Q: What does r2SCAN+rVV10 give for the band of the rock of CH3 bonded to Si (mixed with the antisymmetric Si-C stretch of CH3 bonded to Si; the 2nd highest in wavenumber of 3 such; 2 modes per cell) at the reacting site after the step SiMe3(NMe2) → SiMe3* + NMe2* on siloxane-terminated α-quartz SiO₂(0001) (1.4 nm² supercell) (remark: the product may have lower forms)?
A: The relative contribution of the named vibration to the band is 59 %.

Task: estimate the r2SCAN+rVV10 result for the band of the rock of SiH3 bonded to Si (2 modes per cell) at the reacting site after the step Si2H6(g) → Si2H5* + H* (at two neighbouring top atoms (bare Si and bare Si)) on otherwise H-covered Si(111) (1.2 nm² cell) (remark: the product may have lower forms).
Answer: relative contribution of the named vibration to the band 57 %

Task: estimate the r2SCAN+rVV10 result for the band of the bend of OH bonded to Hf (one mode per cell) at the reacting site before the step O-H* + Si2Cl6 → O-Si(SiCl3)Cl2* + HCl (SiCl3 = trichlorosilyl) on hydroxylated monoclinic HfO2(-111), with 2.3 terminal OH and 2.3 bridging OH per nm² (1.3 nm² cell).
Answer: relative contribution of the named vibration to the band 79 %

Task: estimate the r2SCAN+rVV10 result for the band of the wag of NH2 bonded to Hf and Si (one mode per cell) at the reacting site before the step N-Hf(NH2)(NMe2)2* + NH3 → N-Hf(NH2)2(NMe2)* + HNMe2 (earlier: Hf(NMe2)4 binds at N-H and loses NMe2 as HNMe2, then NH3 replaces the grafted group's NMe2 with NH2, releasing HNMe2) on (0001) face of beta-Si₃N₄ carrying 6.0 NH₂ sites and 6.0 NH sites per nm² (1.5 nm² supercell).
Answer: relative contribution of the named vibration to the band 74 %

Q: What does r2SCAN+rVV10 give for the band of the bend of OH bonded to two Al and Hf (the 3rd highest in wavenumber of 3 such; one mode per cell) at the reacting site after the step O-H* + O-HfCl3* → (O)2HfCl2* + HCl (earlier: HfCl4 binds at O-H and loses Cl as HCl) on hydroxyl-terminated α-Al₂O₃(0001) (15.3 μ-OH/nm²) (1.4 nm² supercell) (remark: the product may have lower forms)?
A: The relative contribution of the named vibration to the band is 64 %.